{"formula": "amorphous InGaZnO4 of low density (4.75 g/cm³)", "case": "O atom (bonded to 2 In and 1 Ga; 2.91 Å from the defect) at an O vacancy holding one H (charge +1; as H on metal; the missing O was bonded to 2 Ga and 1 Zn; nearest metals Ga at 1.7 Å, Ga at 1.9 Å, Zn at 2.3 Å, Ga at 3.6 Å and In at 3.8 Å)", "xc": "r2SCAN", "remark": "not checked against measurements; a learned potential made the glass; without the cell's charged background, about 0.2 eV higher per unit of positive charge; with the core hole its sign may differ", "O 1s XPS binding energy shift (initial-state approximation) referenced to the mean of all O sites in the defect-free film [eV]": 0.33, "ΔE_B(O 1s, initial state) with respect to the same site in the defect-free cell [eV]": 0.19}
{"formula": "amorphous SiO2 with a surface Si-CH3 density of 4.1 nm⁻²", "case": "O atom (in CO2; bonded to C) of reacted CO2 (turned into C2H3O2 (with CH3 from the slab, on Si)), coverage 0.69 per nm²", "xc": "r2SCAN ΔSCF on r2SCAN+rVV10 geometries", "remark": "its lab check passed, but had no case like this; one small patch, and a learned potential made the glass; other products may be lower", "O 1s core ionization energy (relative to the vacuum level of the surface with no adsorbate, calibrated using one experimental peak) [eV]": 536.95, "O 1s relative binding energy (substrate line set to zero) [eV]": -0.39, "O 1s initial-state shift vs. the substrate line [eV]": -0.55, "final-state contribution to the O 1s core-level shift relative to the substrate peak [eV]": 0.16}